Calculated properties

We ran r²SCAN-D4//PBE0-D3(BJ) on gaseous Co(Me-amd)2 (Me-amd: N,N'-dimethylacetamidinato) (remark: a ground state's spin is unsure) and found that its energy of the doublet relative to the quartet is -1.1 kJ/mol.

When gaseous Co(hfac)2 (hfac: hexafluoroacetylacetonato) is calculated with r²SCAN-D4//PBE0-D3(BJ), the energy of the doublet relative to the quartet is 17.7 kJ/mol.